Formula	Symmetry	Case	Functional	Remark	Result	expt.
trigonal ordered In₀.₅Ga₀.₅Se	P3̄m1, No. 164	Fe on the Ga site, under -1.2% of biaxial strain in the (0001) plane, 25% Fe	PBE+D3(BJ)	-	mean dopant–neighbour distance over the 4 closest atoms 2.300 Å; relative change in mean atomic volume -5.537 %	-
tetragonal ordered Cd₀.₅Zn₀.₅In₂O₄	I4̄m2, No. 119	-	PBE	-	theoretical max. energy gap near E_F 0.989 eV; theoretical energy gap between occupied and unoccupied states 0.989 eV	-
Rh3CoNi2	R32	-	LDA (VWN)	doubtful: it includes the strain energy of another functional's geometry	formation energy referenced to the P6̄m2 phases of RhCo and RhNi -10.15 meV atom⁻¹	-
monoclinic ScSb₃Se₂Te₄	Pm, No. 6	2D sheet, 2 layers	PBE+D3(BJ)	-	average nearest-neighbor distance ⟨d_NN⟩ 2.832 Å; z_max − z_min of the atomic positions 16.93 Å; average interlayer spacing 9.895 Å	-
rhombohedral Zn₂AsBr	R3m, No. 160	(112̄0) surface plane, 6.1 Å film	LDA	-	ionisation energy 5.59 eV	-
CoB	Pnma	Ni substituting for Co, 1 in 16	r2SCAN	-	mean density of states in a window of roughly ±0.4 eV centred on E_F 0.273 states/eV per atom	-
monoclinic SnSiGe	Cm, No. 8	-	PBE	-	enthalpy of formation 0.08 eV/atom	-
tetragonal CuSnO₂	P4mm, No. 99	2D sheet, 3 layers	PBE+D3(BJ)	doubtful	mean density of states in a window of roughly ±0.2 eV centred on E_F 0.349 states/eV per atom	-
cubic aluminum nitride (AlN)	F4̄3m, No. 216	(110) surface plane, 4.6 Å film	PBE+D3(BJ)	-	ionisation energy 5.02 eV	AlN (P63mc): ionisation energy 9.5 eV (air-exposed epitaxial film, unchanged after sputter and anneal, synchrotron ARUPS)
orthorhombic FeNiB	Fmmm, No. 69	(110) surface plane, 5.3 Å film	PBEsol	-	γ_surf 2.77 J/m2	-
trigonal ordered GaSe₀.₇₅S₀.₂₅	P3m1, No. 156	Zn on the Ga site (site 4 of 4), under +2% of biaxial strain in the (0001) plane, 1 in 16	vdW-DF-cx	doubtful: it includes the strain energy of another functional's geometry	substitutional energy 0.75 eV	-
trigonal Co₂PtSi₆	P3̄m1, No. 164	(101̄0) surface plane, 6.6 Å film	PBEsol	-	average nearest-neighbor distance ⟨d_NN⟩ 2.279 Å; distance between the top and bottom atomic planes of the slab 5.384 Å; shortest interatomic contact 2.230 Å	-
tetragonal copper indium diselenide (CuInSe₂)	P4̄m2, No. 115	neutral In vacancy, 32-atom cell, from the pure elements	PBEsol	-	ΔE_f 2.44 eV	-
monoclinic barium tellurite (BaTeO₃)	P2₁/m, No. 11	(001) surface plane, 6.8 Å film	SCAN	-	E_vac − E_CBM 1.27 eV	-
Rb4HCl3	P4/mmm	(110) surface, 16.2 Å film	PBE	-	ionisation energy 3.93 eV	-
TaSiC2	P63mc	neutral Si-on-C antisite (next to 1 Si and 3 Ta), 32-atom cell, from the pure elements	PBEsol	-	ΔE_f 2.41 eV	-